DFT results

| formula | case | theory | remark | result |
|---|---|---|---|---|
| Si0.5Ge0.5(100) (2×1) reconstruction with one F on each atom of the dimers | etch step F(g) → F (on the site's own Ge), with none of the surface's bonds parted (the first reaction of F• near the Ge-Ge back bond of (*Ge)2GeF2; once the site has reacted with 1 F2), surface unit cell of 1.22 nm² | RPBE//r2SCAN+rVV10 | r2SCAN+rVV10 missed its lab check on barriers; a barrierless path may exist; another bond may react more easily; its electronic state is in doubt; one random arrangement of the alloy; semilocal DFT tends to lower or remove radicals' barriers; the etchant has already bound at the start; the saddle covers only part of the step; the saddle may be that of another motion | reverse barrier 0.24 eV |
| SiO2 on Si(001) | Si dangling bond (backed by three Si, a model of the Pb1 centre) near the interface, 0.6 Å into the Si from interface 2, total charge 0, reaction: Si-H + HF → Si-F + H2 | RPBE | one path at one site in one model; the products have a lower arrangement; not checked against measurements | reverse barrier 1.75 eV; reaction energy (final less initial state) -0.35 eV |
| fluorinated β-Ga2O3(010), with 2.9 terminal F and 8.7 bridging F per nm² | etch step *GaF3 + HCl(g) → *GaF3-Cl + H (on 1 O) (HCl splitting its H-Cl bond), 1.37 nm² cell | rev-vdW-DF2//r2SCAN+rVV10 | not checked against measurements; other bonds change too; the product isn't quite the equation's; the surface is metastable, as it has a lower form | reverse barrier 1.59 eV |
| regular Si-O bond near the interface of HfO2/SiO2 on Si0.75Ge0.25(001) strained to Si | 0.5 Å into the amorphous SiO2 from interface 1, the upper (001) face of Si0.75Ge0.25 against SiO2, total charge 0, reaction: Si-O + H2 → Si-H + H-O | RPBE | one path at one site in one model; may include a change elsewhere in the stack; not checked against measurements | reverse barrier 0.85 eV |
| bare MgO(100) | etch step COF2(g) → COF (on 1 Mg and 1 O) + F (on 2 Mg) (COF2 breaking its C-F bond), 1.41 nm² cell | r2SCAN+rVV10 | not checked against measurements; a lower path may exist; the path starts from an adduct; the product is barely a minimum; the saddle covers only a later part of the step; the saddle covers only part of the step; the saddle may be that of another motion | reverse barrier 0.01 eV |
| oxygen vacancy near the a-Al2O3/a-InGaZnO4 interface | 2.5 Å into the amorphous InGaZnO4 from interface 2, total charge +1, reaction: H in the O vacancy → the vacancy + H on a nearby anion | HSE06 | one path at one site in one model; a doubtful saddle; an end point may not be fully relaxed; may include a change elsewhere in the stack; no saddle lies above both ends; more than one step, with one saddle converged; the products have a lower arrangement; not checked against measurements | reverse barrier 0.00 eV |
| oxygen vacancy near the a-Al2O3/a-InGaZn4O7 interface | 0.7 Å into the amorphous Al2O3 from interface 1, total charge +2, reaction: H in the O vacancy + H on a nearby anion → the vacancy + H2 | HSE06 | one path at one site in one model; the H2 is bound to the site; not checked against measurements | reverse barrier 0.58 eV |
| Si(100)-(2×1) slab fully H-capped at the dimers, one H per dimer atom | etch step F2(g) → 2 F (together on a further Si), with the surface's Si-Si and Si-H parted (the first reaction of F2 near the Si-Si dimer bond of (*Si)2(*SiH)SiF), surface unit cell of 1.18 nm² | rev-vdW-DF2//r2SCAN+rVV10 | r2SCAN+rVV10 missed its lab check on barriers; another bond may react more easily; other bonds change too; the saddle may be that of another motion | reverse barrier 7.01 eV |
| hydroxylated tetragonal SrTiO3(001), SrO-ended, with 3.3 OH that bridge two Sr and 3.3 lattice OH per nm² | etch step *Sr + *OH + HF(g) + H2O(g) → *Sr-F + H2O(g) + H2O(g) (HF turning OH into H2O, with H2O as the proton's relay, with its F going to Sr), surface unit cell of 1.21 nm² | HSE06-D3(BJ)//r2SCAN+rVV10 | not checked against measurements; a higher saddle may lie on the way; the saddle covers only a later part of the step; the saddle covers only part of the step; the saddle may be that of another motion; the surface is metastable, as it has a lower form | reverse barrier (from the adsorbed products) 0.01 eV |
| C dangling bond (three Si back bonds) near the interface of SiO2 with the polar faces of 4H-SiC | 0.8 Å into the 4H-SiC from interface 2, the C face, (000-1), of 4H-SiC against SiO2, total charge +1, reaction: among the atoms of C-H + H in a bond of the channel, a step that breaks C-H and Si-H and forms C-H and C-Si | HISS | one path at one site in one model; a more direct path may be much lower; the products have a lower arrangement; the same calculation in HSE06 missed its lab check | reverse barrier 0.96 eV |
| a Si dangling bond (backed by three N) near the interface of Si3N4 on the polar faces of Al0.25Ga0.75N | 5.1 Å into the amorphous Si3N4 from interface 2, the N face, (000-1), of Al0.25Ga0.75N against Si3N4, total charge 0, reaction: Si-H + H′2 → Si-H′ + HH′ | HISS | one path at one site in one model; the products have a lower arrangement; not checked against measurements | reverse barrier 0.77 eV; reaction energy (final less initial state) 1.77 eV |
| oxygen vacancy near the a-ZrO2/a-SiO2 interface | 2.0 Å into the amorphous ZrO2 from interface 1, total charge +1, reaction: H in the O vacancy → the vacancy + H on a nearby anion | HSE06 | one path at one site in one model; the products have a lower arrangement; not checked against measurements | reverse barrier 0.45 eV; reaction energy (final less initial state) 2.32 eV |
| α-phase Al2O3(0001) surface after hydroxylation, with an areal density of bridging OH of 15.3 nm⁻² | reaction O-H* + BCl3 → O-BCl2* + HCl (first ligand exchange), surface cell area 1.37 nm² | RPBE//r2SCAN+rVV10 | r2SCAN+rVV10 missed its lab check on barriers; other bonds change too | reverse barrier (from the adsorbed products) 0.35 eV; overall barrier (largest rise from any state to a later one, desorption included) 0.38 eV |
| Si4O5N2 on (001) silicon | Si dangling bond (backed by three Si, a centre of the Pb family) near the interface, 0.9 Å into the Si from interface 1, total charge 0, reaction: Si• + H2 → Si-H + H | HSE06 | one path at one site in one model; the released atom ends up bonded, not free; this method missed its lab check | reverse barrier 0.35 eV |
| near-interfacial oxygen vacancy in the Al2O3/GaN(0001) system | 2.7 Å into the amorphous Al2O3 from interface 1, the Ga face, (0001), of GaN against Al2O3, total charge 0, reaction: the O vacancy + H2 → 2 H on its cations | HISS | one path at one site in one model; not checked against measurements | reverse barrier 1.82 eV |
| missing O atom near the interface of amorphous SiO2 with amorphous InGaZnO4, atomistic model 2 | 1.2 Å into the amorphous InGaZnO4 from interface 1, total charge 0, reaction: the O vacancy + H2 → 2 H on its cations | HISS | one path at one site in one model; an end point may not be fully relaxed; the products have a lower arrangement; not checked against measurements | reverse barrier 1.22 eV; reaction energy (final less initial state) -0.01 eV |